rock-salt PbTe: calculated and measured properties

TO phonon
- calculated, GGA-PBE: 24.3 cm⁻¹
- calculated, PET-OMAD, harmonic, on a structure that the potential relaxed and DFT didn't: 43.4 cm⁻¹
- calculated, vdW-DF3-opt2: 40.3 cm⁻¹
- calculated, PET-MAD, harmonic, on a structure that the potential relaxed and DFT didn't: 35.3 cm⁻¹
- calculated, optB86b-vdW: 40.7 cm⁻¹
- calculated, MS2: 42.5 cm⁻¹
- calculated, HSE06+D3: 45.8 cm⁻¹
- calculated, PBE+D3: 46.7 cm⁻¹
- calculated, r²SCAN+rVV10: 34.7 cm⁻¹
- calculated, DFT-LDA: 47 cm⁻¹
- calculated, GGA-PBEsol: 44.6 cm⁻¹
- calculated, r²SCAN+D3: 32 cm⁻¹
- calculated, AM05: 35.7 cm⁻¹
- calculated, optB88-vdW: 31.7 cm⁻¹
- lab: 32 cm⁻¹
- lab: 31 cm⁻¹ (NaCl structure)
- lab: 1 THz, or 33.4 cm⁻¹ (low wavevector limit, neutron diffraction)

Electron mass
- calculated, HSE06 with spin–orbit coupling: 0.049 m_e
- calculated, GGA-PBEsol: 0.121 m_e
- calculated, GGA-PBE: 0.135 m_e
- calculated, r²SCAN+rVV10: 0.19 m_e
- calculated, HSE06 with spin-orbit coupling where it matters, over all directions: 0.05 m_e
- lab: 0.22 m_e (300 K)
- lab: 0.21 m_e (halite, density-of-states)

Thermal expansion at 300 K
- calculated, DFT-LDA: 16.43 10⁻⁶/K
- calculated, r²SCAN, quasi-harmonic to first order: 25 10⁻⁶/K
- calculated, r²SCAN+rVV10: 20 10⁻⁶/K
- calculated, PET-OMAD-S (machine-learned potential): 25.21 10⁻⁶/K
- calculated, GGA-PBEsol: 18.51 10⁻⁶/K
- calculated, GGA-PBE: 25.25 10⁻⁶/K
- lab: 19.8 10⁻⁶/K (cubic, 300 K)
- lab: 20 10⁻⁶/K (rock-salt, 300 K)